DFT results

We ran RPBE on a (11-20)-oriented surface of ordered Hg0.5Zn0.5S0.5Se0.5 [P3m1] (film thickness 4.0 Å) and found that its electron affinity is 3.35 eV.

When ordered AlP0.5As0.5 [R3m] is calculated with DFT (PBE), the volume is 22.2 Å³ per atom.

When Zr substituting for Y in YSc2AlN4 [P2/m] (1 in 4) is calculated with r²SCAN+rVV10 (remark: doubtful: it includes the strain energy of another functional's geometry), the substitution energy is -0.88 eV.

We ran DFT (PBE) on a (11-20)-oriented surface of CuGaSSe [P3m1] (film thickness 7.9 Å) and found that its mean distance to the nearest neighbour is 2.346 Å, its distance between the film's outermost nuclei is 6.926 Å and its shortest distance between two atoms is 2.302 Å.

When HfZr3O8 [P1] is calculated with DFT (PBE), the energy of mixing from HfO2 and ZrO2 in the P21/c structure is 0.616 meV/atom.

We ran rev-vdW-DF2 on an atomically thin sheet of VOCl [Pmmn] (number of layers: 2) and found that its work function is 5.37 eV.

When a (11-20)-oriented surface of NiZnInSb [P3m1] (film thickness 6.4 Å) is calculated with DFT (PBE), the surface energy is 0.76 J/m².

We ran hybrid DFT (HSE06) on a (11-20)-oriented surface of Cd2ZnTe3 [P3m1] (film thickness 4.5 Å) and found that its computed band gap is 2.89 eV.

We ran DFT (r2SCAN) on TiNbAl6 [Cmmm] and found that its density of states within about 0.4 eV of the Fermi level is 0.309 states/eV per atom.

We ran DFT (PBEsol) on SnPtTe4 [Imma] and found that its volume is 30.3 Å³ per atom.

When a sheet of Cr2O5 [Pmmn] (1 layer) is calculated with revPBE (remark: doubtful), the ionization energy is 6.37 eV.

When a neutral vacancy on the Co sublattice (V(Co)) in half-Heusler TiCoSb (24-atom supercell) is calculated with r²SCAN+rVV10, the net spin moment of the cell is 1 μB and the largest spin moment on one atom is 0.264 μB.

When the (11-20) surface of HfN [P63mc] (3.5 Å film) is calculated with rev-vdW-DF2, the work function is 3.57 eV. When HfN (Fm-3m) is measured, the work function is 3.7 eV.

When a neutral W vacancy in 2H-WSe2 [P63/mmc] (24-atom cell, W-rich) is calculated with DFT (LDA) (remark: doubtful: it includes the strain energy of another functional's geometry), the formation energy is 5.03 eV.

We ran vdW-DF on a sheet of WMoTe4 [Pmma] (3 layers) and found that its cleavage energy is 0.28 J/m².

When a (0001)-oriented surface of heazlewoodite (Ni3S2) (film thickness 7.0 Å) is calculated with DFT (PBE) (remark: doubtful: it includes the strain energy of another functional's geometry), the surface energy is 1.19 J/m².

When a (110)-oriented surface of InGaAlP3 [C222_1] (film thickness 5.3 Å) is calculated with DFT (PBEsol), the electron affinity is 3.51 eV.

We ran PBE+D3(BJ) on an atomically thin sheet of HfSn4S10 [C2/m] (number of layers: 1) (remark: doubtful: the k-mesh, or the interpolation on it, may be too coarse) and found that its hole mass (harmonic mean over directions) is 0.370 m_e.

We ran DFT (PBE) on neutral Ga on the Al site (Ga(Al)) (6-fold site) in GaAlO3 [P1] (30-atom supercell) and found that its mean outward shift of the defect site's first shell of neighbours is 0.064 Å and its largest shift of a host atom is 0.086 Å.

When Al6PAs5 [Pm] is calculated with DFT (r2SCAN), the volume is 22.4 Å³ per atom.

We ran PET-MAD-S 1.6 (machine-learned potential) on a (11-20)-oriented surface of Hg3STe2 [P3m1] (film thickness 8.9 Å) (remark: doubtful: the cells may differ in a second way, such as a distortion that only some of them made, so their differences needn't come from the stated change) and found that its surface energy is 0.13 J/m².

When an atomically thin sheet of BN [Fmm2] (number of layers: 5) is calculated with optB88-vdW, the computed band gap is 3.74 eV. In the lab, BN (hexagonal, P63/mmc) shows a band gap of 5.9 eV (monolayer, 298 K, approximate value).

We ran DFT (PBE) on a (100)-oriented surface of ordered Zr0.5Ti0.5Si [Pmn2_1] (film thickness 7.5 Å) and found that its surface energy is 1.83 J/m².

When substitutional Bi on the Hf site (Bi(Hf)) in HfSiO4 [F-43m] (1/4 substitution) is calculated with SevenNet-0 (machine-learned potential), the substitution energy is 8.19 eV.